NiV<sub>2</sub>Si<sub>2</sub> (C2/m); PBEsol; average DOS within approximately ±0.2 eV of the Fermi level: 0.490 states/eV per atom; polycrystalline shear modulus in the Voigt-Reuss-Hill approximation: 82.62 GPa; polycrystalline Young's modulus (Hill): 217.9 GPa; Hill-averaged Poisson ratio: 0.319; polycrystalline P-wave velocity: 7.324 km/s; shear sound speed (polycrystalline): 3.777 km/s
ε-SnCu<sub>3</sub>(001) (Pmmn), 9.6 Å thick film; PBEsol; average DOS within approximately ±0.2 eV of the Fermi level: 0.383 states/eV per atom
Mn3Pt (Pm-3m), (311) surface, 4.3 Å film; r²SCAN; average DOS within approximately ±0.2 eV of the Fermi level: 0.538 states/eV per atom; spin polarization near E<sub>F</sub>: -34.91 %; maximum spin magnetic moment on a single atom: 4.358 μB
CoCaSb<sub>2</sub>, (101) slab, ~8 Å thick, indexed on the ordered crystal's axes, outermost Sb replaced by Bi; PBEsol; average DOS within approximately ±0.2 eV of the Fermi level: 0.496 states/eV per atom; spin polarization near E<sub>F</sub>: -5.90 %; maximum spin magnetic moment on a single atom: 0.269 μB
Ga<sub>4</sub>Co<sub>3</sub> (R-3m); PBEsol; average DOS within approximately ±0.2 eV of the Fermi level: 0.711 states/eV per atom; polycrystalline shear modulus in the Voigt-Reuss-Hill approximation: 77.31 GPa; polycrystalline Young's modulus (Hill): 200.9 GPa; elastic stiffness constant C<sub>11</sub>: 288.8 GPa; elastic stiffness constant C<sub>12</sub>: 122.8 GPa; elastic stiffness constant C<sub>13</sub>: 97.44 GPa
RuPtNi3Al5 (P4mm), (110) surface, 6.3 Å film; r²SCAN; average DOS within approximately ±0.2 eV of the Fermi level: 0.476 states/eV per atom
AlAgZr(100) (I4mm), 10.6 Å thick film; HSE06; average DOS within approximately ±0.2 eV of the Fermi level: 0.551 states/eV per atom
AlCuPt<sub>4</sub>Co<sub>2</sub>(010) (Cm), 5.4 Å thick film; HSE06; average DOS within approximately ±0.2 eV of the Fermi level: 0.360 states/eV per atom; spin polarization near E<sub>F</sub>: 18.63 %; maximum spin magnetic moment on a single atom: 2.521 μB
Nb<sub>2</sub>Ta(010) (Cmmm), 13.9 Å thick film; HSE06; average DOS within approximately ±0.2 eV of the Fermi level: 1.065 states/eV per atom
Al<sub>2</sub>La<sub>2</sub>Ge(100) (Cmcm), 4.1 Å thick film; PBEsol (remark: doubtful: the cells may differ in a second way, such as a distortion that only some of them made, so their differences needn't come from the stated change); average DOS within approximately ±0.2 eV of the Fermi level: 0.812 states/eV per atom
Sn<sub>3</sub>AuNi(100) (P2<sub>1</sub>/c), 13.1 Å thick film; HSE06 (remark: doubtful); average DOS within approximately ±0.2 eV of the Fermi level: 0.350 states/eV per atom
Al<sub>4</sub>Ni<sub>2</sub>RhIr (R-3m); r²SCAN; average DOS within approximately ±0.2 eV of the Fermi level: 0.549 states/eV per atom
Ir2CoZn (P4mm), (110) surface, 5.7 Å film; BEEF-vdW; average DOS within approximately ±0.2 eV of the Fermi level: 1.234 states/eV per atom; spin polarization near E<sub>F</sub>: -17.12 %; maximum spin magnetic moment on a single atom: 1.555 μB
TiPd (P21/m); HSE06; average DOS within approximately ±0.2 eV of the Fermi level: 0.770 states/eV per atom; mean carrier speed at the Fermi energy: 3.762 10⁵ m/s
AlZnCuPd, (110) slab, ~11 Å thick, outermost Al replaced by In; r²SCAN; average DOS within approximately ±0.2 eV of the Fermi level: 0.309 states/eV per atom
Cu<sub>2</sub>NiRu(11-20) (R3m), 3.9 Å thick film; r²SCAN (remark: doubtful: the cells may be in different spin or electronic states, so their differences needn't come from the stated change); average DOS within approximately ±0.2 eV of the Fermi level: 0.704 states/eV per atom
Cu<sub>4</sub>Ca<sub>2</sub>SiGe(10-10) (P-3m1), 10.6 Å thick film; r²SCAN (remark: doubtful); average DOS within approximately ±0.2 eV of the Fermi level: 0.407 states/eV per atom
Ru3Ga2Al (Cmmm); AM05; average DOS within approximately ±0.2 eV of the Fermi level: 0.850 states/eV per atom
BaRu2O6 (Pbam), (010) surface, 10.1 Å film; HSE06; average DOS within approximately ±0.2 eV of the Fermi level: 0.378 states/eV per atom
AgFeO2, (001) film, about 10 Å thick (on the ordered crystal's own axes), with Cu for the outermost Ag; optPBE-vdW; average DOS within approximately ±0.2 eV of the Fermi level: 0.499 states/eV per atom; spin polarization near E<sub>F</sub>: -76.75 %; maximum spin magnetic moment on a single atom: 2.827 μB
dhcp FeH (P63/mmc), (11-20) surface, 3.9 Å film; HSE06; average DOS within approximately ±0.2 eV of the Fermi level: 0.134 states/eV per atom; spin polarization near E<sub>F</sub>: -27.44 %; maximum spin magnetic moment on a single atom: 2.897 μB
Al<sub>2</sub>Ga<sub>2</sub>Mn<sub>3</sub>, (100) slab, ~8 Å thick, indexed on the ordered crystal's axes, outermost Al replaced by Tl; PBEsol; average DOS within approximately ±0.2 eV of the Fermi level: 0.681 states/eV per atom; spin polarization near E<sub>F</sub>: -22.20 %; maximum spin magnetic moment on a single atom: 3.206 μB
AuCuLaGe<sub>2</sub>(100) (I-4m2), 6.4 Å thick film; r2SCAN+rVV10+SOC; average DOS within approximately ±0.2 eV of the Fermi level: 0.518 states/eV per atom
BaHg2 (Imma), (110) surface, 6.5 Å film; PBEsol; average DOS within approximately ±0.2 eV of the Fermi level: 0.849 states/eV per atom